* rhombohedral Bi₂ScCa (R3̄m): r2SCAN+rVV10 bare Drude plasma energy 3.39 eV, lowest principal unscreened plasma frequency 2.61 eV, ħω of the lowest plasmon 14.17 eV, solar absorptivity of the opaque material 58 %, luminous transmittance T_lum for a 10 nm thin film 46 %, spectral width of the hyperbolic regime 0.00 eV
* orthorhombic InNi₂La₂ (Cmmm): r²SCAN bare Drude plasma energy 3.78 eV, lowest principal unscreened plasma frequency 2.58 eV, ħω of the lowest plasmon 11.62 eV, plasmonic quality factor −ε_1/ε_2 at 633 nm 0.19, solar absorptivity of the opaque material 40 %, luminous transmittance T_lum for a 10 nm thin film 24 %
* tetragonal PdHf₂Sb₃ (P4̄m2): r²SCAN bare Drude plasma energy 4.03 eV, lowest principal unscreened plasma frequency 1.75 eV, ħω of the lowest plasmon 16.96 eV, plasmonic quality factor −ε_1/ε_2 at 633 nm 0.15, solar absorptivity of the opaque material 45 %, luminous transmittance T_lum for a 10 nm thin film 30 %
* orthorhombic PtIrRhTa (Pmmm): r²SCAN bare Drude plasma energy 4.76 eV, lowest principal unscreened plasma frequency 4.54 eV, solar absorptivity of the opaque material 42 %, luminous transmittance T_lum for a 10 nm thin film 10 %, spectral width of the hyperbolic regime 0.00 eV, average interband ε₂ between 800 and 2500 nm 28
* triclinic ZrMg₅ (P1̄): r²SCAN bare Drude plasma energy 4.33 eV, lowest principal unscreened plasma frequency 3.69 eV, ħω of the lowest plasmon 12.31 eV, plasmonic quality factor −ε_1/ε_2 at 633 nm 0.41, solar absorptivity of the opaque material 32 %, luminous transmittance T_lum for a 10 nm thin film 19 %
* orthorhombic InAuAg₄ (Cmmm): r²SCAN bare Drude plasma energy 8.11 eV, lowest principal unscreened plasma frequency 7.47 eV, plasmonic quality factor −ε_1/ε_2 at 633 nm 2.5, solar absorptivity of the opaque material 16 %, luminous transmittance T_lum for a 10 nm thin film 39 %, spectral width of the hyperbolic regime 0.00 eV
* tetragonal CuFeZr₂ (P4/mmm): r²SCAN bare Drude plasma energy 4.92 eV, lowest principal unscreened plasma frequency 4.74 eV, ħω of the lowest plasmon 15.00 eV, solar absorptivity of the opaque material 42 %, luminous transmittance T_lum for a 10 nm thin film 25 %, spectral width of the hyperbolic regime 0.00 eV
* cubic AlCuPtNi (F4̄3m): r²SCAN bare Drude plasma energy 6.39 eV, ħω of the lowest plasmon 18.27 eV, plasmonic quality factor −ε_1/ε_2 at 633 nm 0.26, solar absorptivity of the opaque material 36 %, luminous transmittance T_lum for a 10 nm thin film 29 %, average interband ε₂ between 800 and 2500 nm 21